Simulation summary

[PBEsol+SOC] LiAlPCl (R3m): density of states within about 0.2 eV of the Fermi level = 0.385 states/eV per atom, mean Fermi velocity = 2.373 10⁵ m/s
[LDA (VWN)] TaMnB₄ (Pmmm): magnetic moment = 0.00 μB per atom
[MACE-MPA-0 (machine-learned potential)] Ta₃AlC₄ (Cmmm): lowest optical phonon at the zone centre (negative if imaginary) = 83.94 cm⁻¹
[GGA-PBE] InGaO₃ (R-3), +2% biaxial strain in the (0001) plane (remark: without LO-TO splitting): highest zone-center phonon = 585 cm⁻¹
[GGA-PBEsol] CoPdNi (P3m1): formation energy = 0.08 eV per atom
[GGA-PBE] V3Mn (Cmmm), +2.4% uniaxial strain along [001], other dimensions held: mean distance to the nearest neighbour = 2.484 Å, shortest distance from Mn to its first shell of neighbours = 2.453 Å, longest distance from Mn to its first shell of neighbours = 2.926 Å
[SevenNet-l3i5 (machine-learned potential)] Ag3Au5 (I4/mmm): volume = 18.1 Å³ per atom
[GGA-PBE] 2H-LiNbS₂, at 4 GPa: lattice constant a = 3.331 Å, lattice constant c = 12.65 Å, density = 4.482 g/cm³, mean distance to the nearest neighbour = 2.487 Å, shortest distance from Nb to its first shell of neighbours = 2.485 Å, longest distance from Nb to its first shell of neighbours = 2.485 Å; vs observed: LiNbS2 (P63/mmc) at ambient pressure: a = 3.331, c = 12.9 Å
[GGA-PBEsol] GaAl₂Sb₃ (I-4m2), +1% uniaxial strain along [001]: computed smallest direct gap = 0.686 eV
[GGA-PBEsol] Cd₂NbC₂ (Imm2): density of states within about 0.2 eV of the Fermi level = 0.489 states/eV per atom
[MACE-MPA-0 (machine-learned potential)] Hf₅C₂N₃ (R-3m), -2.4% biaxial strain in the (0001) plane: volume = 11.6 Å³ per atom
[GGA-PBE] Cd₂HgS₃ (Imm2), -2.25% biaxial strain in the (001) plane, other dimensions held: computed smallest direct gap = 0.699 eV
[GGA-PBE] YTaO4 (C2/m), -3% uniaxial strain along [100]: lattice constant a = 13.17 Å, lattice constant b = 4.029 Å, lattice constant c = 7.233 Å, density = 6.016 g/cm³, mean distance to the nearest neighbour = 1.978 Å, shortest distance from Ta to its first shell of neighbours = 1.847 Å; vs observed: unstrained YTaO4 (phase not stated): density = 7.5 g/cm³ (Nb-activated phosphor)
[PBE+D3(BJ)] MoSSe (P-3m1), +4.5% uniaxial strain along [0001]: lowest optical phonon at the zone centre (negative if imaginary) = 22.71 cm⁻¹, mean electronic relative permittivity = 12.60
[r²SCAN] Al2B2N3Sb (P3m1): density of states within about 0.2 eV of the Fermi level = 0.189 states/eV per atom
[PW91] ilmenite TiFeO₃ (R-3) (remark: doubtful: it includes the strain energy of another functional's geometry): energy relative to the Cmcm structure = -139.6 meV/atom
[r²SCAN] Cu₅NiSn₂ (Amm2), -1% biaxial strain in the (010) plane: volume = 13.7 Å³ per atom
[HSE06@PBE] SrBiTe₂F, two-dimensional structure: electron affinity = 4.40 eV
[WC] ScInAlN₃ (C2/m) (remark: doubtful: it includes the strain energy of another functional's geometry): formation energy = -1.14 eV per atom
[GGA-PBEsol] Nb2S5 (I4/mmm): volume = 33.5 Å³ per atom
[PET-MAD-S 1.6 (machine-learned potential)] Rb2Cs2PBr (R-3m): formation energy = -0.89 eV per atom
[HSE06@PBE] PbBr₂, two-dimensional structure, +2.4% biaxial strain in its plane: computed band gap = 3.42 eV
[GGA-PBE] GeSi₂N₄ (Cc), -2.4% uniaxial strain along [010], other dimensions held (remark: doubtful): energy relative to the unstrained cell = 8.554 meV/atom
[GGA-PBEsol] SnAl2 (P-3m1): formation energy = 0.16 eV per atom